Formula, Symmetry, Theory, Cell volume per atom [Å³/atom]
cubic W3Ge, Pm-3n, r2SCAN meta-GGA, 15.3
trigonal PtCoCaO6, P312, r2SCAN+rVV10, 11.9
tetragonal K2RbCsOI2, I4mm, r2SCAN+D3(BJ), 37.7
cubic PdY3Ba, Pm-3m, DFT-LDA, 32.7